Calculations on SiN(C(CH3)(NCH3))(CH3) adsorbed on Ru(10-11) with rev-vdW-DF2 (remark: some starts fell apart, so it may be short-lived) yield a shortest N–Ru bond length between adsorbate and surface of 2.12 Å, a shortest C–Ru bond length between adsorbate and surface of 2.12 Å, a shortest Si–Ru bond length between adsorbate and surface of 2.40 Å, a longest C-N bond length in the adsorbate of 1.48 Å, an intra-adsorbate C–C bond length of 1.51 Å and a N-Si bond length of the adsorbed species of 1.85 Å.